When C14H38N8NiO12 in P-1 is calculated with r2SCAN+rVV10, the effective mass of holes in the a direction is 6.4 m₀.
We ran r²SCAN on KCa2TcN4 in Pmn2_1 and found that its hole effective mass along the c axis is 7.2 m₀, its effective mass of holes in the a direction is 8.3 m₀ and its hole effective mass along [010] is 13 m₀.
When (NH4)2Zn2P6O18·8H2O in P-1 is calculated with r2SCAN+rVV10, the m_h at 2° to [100] is 3.8 m₀ and the hole effective mass m_h* at 26° from [010] is 26 m₀.
We ran r²SCAN on Sr2RhTeO6 in C2/m and found that its hole mass 2° off the c-axis is 3.3 m₀, its hole effective mass along [010] is 4.0 m₀ and its hole effective mass at 2° from the a* axis is 5.8 m₀.
We ran r²SCAN on AuIrSe2 in R-3m and found that its in-plane (ab) hole effective mass is 1.2 m₀ and its hole effective mass along the c axis is 0.57 m₀.
We ran r2SCAN+U on Sr4GaMoO8 in Cmmm and found that its effective mass of holes in the a direction is 13 m₀.
We ran r²SCAN on CuAuGa2O4 in P-6m2 and found that its in-plane (ab) hole effective mass is 0.49 m₀ and its hole effective mass along the c axis is 29 m₀.
We ran r²SCAN on La6OsO12 in R-3 and found that its in-plane (ab) hole effective mass is 8.8 m₀ and its hole effective mass along the c axis is 9.2 m₀.